Task: estimate the r²SCAN ΔSCF on r²SCAN+rVV10 geometries result for an O atom (bonded to C and Hf; one of 2 alike) of intact adsorbed Hf(OtBu)4 on hydroxylated monoclinic HfO2(-111), with 2.3 terminal OH and 2.3 bridging OH per nm² (coverage 0.57 per nm²) (remark: its lab check passed, but had no case like this).
Answer: core-level O 1s binding energy (from the vacuum level of the adsorbate-free surface, calibrated to one measured line) 535.48 eV, core-level O 1s binding-energy shift (relative to the substrate's own line) 0.28 eV, initial-state part of the O 1s shift (relative to the substrate's own line) -0.34 eV and final-state (screening) part of the O 1s shift (relative to the substrate's own line) 0.62 eV

Task: estimate the r²SCAN ΔSCF on r²SCAN+rVV10 geometries result for an O atom (bonded to C) of intact adsorbed CO on (111)-oriented TiN with one NH on every N site of the next growth layer (adsorbate coverage of 1.08 per nm²) (remark: its lab check passed, but had no case like this; an idealized termination; a bond of the surface opens; the hole is probably overscreened in this small cell).
Answer: core-level O 1s binding energy (from the Fermi level, calibrated to one measured line) 533.83 eV

Task: estimate the HSE06 ΔSCF on r²SCAN+rVV10 geometries result for a surface O atom (bonded to H and 2 La; 0.1 Å above the adsorbate-free surface's top heavy atom) beside reacted HCOOH (split into CHO2 (on La) and H (on O)) on hydroxylated hexagonal La2O3(0001), with 10.0 OH per nm² (coverage 0.83 per nm²) (remark: its lab check passed, but had no case like this; one of several forms of this termination; the surface is metastable, as it has a lower form; other products may be lower; a little less sure, as it converged slowly).
Answer: core-level O 1s binding energy (from the vacuum level of the adsorbate-free surface, calibrated to one measured line) 534.01 eV

Q: What does r²SCAN ΔSCF on r²SCAN+rVV10 geometries give for a surface O atom (bonded to H and Al, and to Mo of the adsorbate; 0.6 Å below the adsorbate-free surface's top heavy atom) beside reacted Mo(NtBu)2(NMe2)2 (turned into C12H31MoN4 (with H from the slab, on O)) on amorphous Al2O3 with 7.2 OH per nm² (coverage 0.45 per nm²) (remark: its lab check passed, but had no case like this; one small patch, and a learned potential made the glass; the surface is metastable, as it has a lower form; other products may be lower)?
A: The core-level O 1s binding energy (from the vacuum level of the adsorbate-free surface, calibrated to one measured line) is 536.95 eV, the core-level O 1s binding-energy shift (relative to the substrate's own line) is 0.92 eV, the initial-state part of the O 1s shift (relative to the substrate's own line) is 0.69 eV and the final-state (screening) part of the O 1s shift (relative to the substrate's own line) is 0.23 eV.

Task: estimate the r²SCAN ΔSCF on r²SCAN+rVV10 geometries result for an O atom (in Cl3MoO; bonded to Mo) of the adsorbed product of the step MoOCl4 → MoOCl3* + Cl* on Rh(111) (clean surface) (adsorbate coverage of 1.01 per nm²) (remark: its lab check passed, but had no case like this; the product may have lower forms).
Answer: core-level O 1s binding energy (from the Fermi level, calibrated to one measured line) 529.83 eV

Task: estimate the r²SCAN ΔSCF on r²SCAN+rVV10 geometries result for a surface O atom (bonded to Ga and 2 In; 3.2 Å below the adsorbate-free surface's top heavy atom) beside the adsorbed product of the step O-H* + O-ZnEt* → (O)2Zn* + C2H6 (earlier: ZnEt2 binds at O-H and loses Et as C2H6) on a-InGaZnO<sub>4</sub> (6.9 OH/nm²) (adsorbate coverage of 0.86 per nm²) (remark: its lab check passed, but had no case like this; one small patch, and a learned potential made the glass; the surface is metastable, as it has a lower form; the product may have lower forms).
Answer: core-level O 1s binding energy (from the vacuum level of the adsorbate-free surface, calibrated to one measured line) 534.30 eV, core-level O 1s binding-energy shift (relative to the substrate's own line) -0.25 eV, initial-state part of the O 1s shift (relative to the substrate's own line) -0.18 eV and final-state (screening) part of the O 1s shift (relative to the substrate's own line) -0.07 eV

Task: estimate the r²SCAN ΔSCF on r²SCAN+rVV10 geometries result for an O atom (in C3H9O4Si; bonded to C and Si; accepting an H bond from O) of the adsorbed product of the step O-SiHMe(OEt)* + O3 → O-SiMe(OEt)(OOOH)* (earlier: SiHMe(OEt)2 binds at O-H and loses OEt as EtOH) on α-cristobalite SiO2(101) with 4.9 single silanols per nm² (coverage 0.61 per nm²) (remark: its lab check passed, but had no case like this; the product may have lower forms).
Answer: core-level O 1s binding energy (from the vacuum level of the adsorbate-free surface, calibrated to one measured line) 538.25 eV, core-level O 1s binding-energy shift (relative to the substrate's own line) 0.27 eV, initial-state part of the O 1s shift (relative to the substrate's own line) 0.41 eV and final-state (screening) part of the O 1s shift (relative to the substrate's own line) -0.14 eV

Task: estimate the r²SCAN ΔSCF on r²SCAN+rVV10 geometries result for a surface O atom (bonded to 2 H and Ga; donating 2 H bonds to O; 0.5 Å below the adsorbate-free surface's top heavy atom) beside the adsorbed product of the step O-GaMe2* → O-Ga(CH2)* + CH4 (earlier: GaMe3 binds at O-H and loses Me as CH4) on hydroxylated β-Ga2O3(010), with 5.8 terminal OH and 5.8 bridging OH per nm² (coverage 0.73 per nm²) (remark: its lab check passed, but had no case like this; the product may have lower forms).
Answer: core-level O 1s binding energy (from the vacuum level of the adsorbate-free surface, calibrated to one measured line) 537.85 eV, core-level O 1s binding-energy shift (relative to the substrate's own line) 2.11 eV, initial-state part of the O 1s shift (relative to the substrate's own line) 0.83 eV and final-state (screening) part of the O 1s shift (relative to the substrate's own line) 1.28 eV

Task: estimate the HSE06 ΔSCF on r²SCAN+rVV10 geometries result for a surface O atom (bonded to H and 2 Zr; donating an H bond to O; 0.2 Å below the adsorbate-free surface's top heavy atom) beside the adsorbed product of the step O-HfCl3* + H2O → O-HfCl2(OH)* + HCl (earlier: HfCl4 binds at O-H and loses Cl as HCl) on hydroxylated monoclinic ZrO<sub>2</sub> (001) facet with 7.5 μ-OH groups per nm² (adsorbate coverage of 0.93 per nm²) (remark: its lab check passed, but had no case like this; the product may have lower forms).
Answer: core-level O 1s binding energy (from the vacuum level of the adsorbate-free surface, calibrated to one measured line) 536.12 eV and core-level O 1s binding-energy shift (relative to the substrate's own line) 1.07 eV

Task: estimate the PBEsol ΔSCF on r²SCAN+rVV10 geometries result for a surface O atom (bonded to 2 H and In; donating an H bond to Cl, donating an H bond to O; 0.6 Å above the adsorbate-free surface's top heavy atom) beside reacted HCl (split into Cl (on In) and H (on O)) on hydroxylated bixbyite In2O3(111), with 3.4 bridging OH per nm² (coverage 0.56 per nm²) (remark: its lab check passed, but had no case like this; other products may be lower).
Answer: core-level O 1s binding energy (from the vacuum level of the adsorbate-free surface, calibrated to one measured line) 537.66 eV and core-level O 1s binding-energy shift (relative to the substrate's own line) 3.60 eV

Task: estimate the r²SCAN ΔSCF on r²SCAN+rVV10 geometries result for a surface O atom (bonded to H and 3 Zn; donating an H bond to O; 1.7 Å below the adsorbate-free surface's top heavy atom) beside the adsorbed product of the step O-H* + TiCl4 → O-TiCl3* + HCl on hydroxylated w-ZnO(10-10), 3.0 OH_t + 3.0 OH_b + 3.0 H<sub>2</sub>O per nm² (adsorbate coverage of 0.75 per nm²) (remark: its lab check passed, but had no case like this; the product may have lower forms).
Answer: core-level O 1s binding energy (from the vacuum level of the adsorbate-free surface, calibrated to one measured line) 536.86 eV, core-level O 1s binding-energy shift (relative to the substrate's own line) 1.91 eV, initial-state part of the O 1s shift (relative to the substrate's own line) 1.08 eV and final-state (screening) part of the O 1s shift (relative to the substrate's own line) 0.83 eV

Task: estimate the r²SCAN ΔSCF result for an O atom (bonded to 1 Hf at 1.97 Å and 2 Mo at 2.00 to 2.08 Å; 4.1 Å from the defect's centre; 1.2 Å outside the electrode's outer plane) at Al on Hf's site (3.3 Å into the monoclinic HfO2(010) from the electrode's outer plane) in a stack of monoclinic-phase HfO<sub>2</sub>(010) capacitor with Mo(110) electrodes and 5.6 excess O atoms per nm² (remark: atoms' shifts narrowly missed their lab check; one small model of the interface; atoms move off their sites; the oxide's binding energies are probably too high).
Answer: core-level O 1s binding energy (from the Fermi level, calibrated to one measured line) 530.86 eV

Task: estimate the PBEsol ΔSCF on r²SCAN+rVV10 geometries result for an O atom (bonded to H and C, and to Ir of the surface; donating an H bond to O) of intact adsorbed tBuOH on Ir(111) surface with a 1/4 ML (2×2) oxygen overlayer in fcc hollow sites (adsorbate coverage of 0.98 per nm²) (remark: its lab check passed, but had no case like this).
Answer: core-level O 1s binding energy (from the Fermi level, calibrated to one measured line) 532.33 eV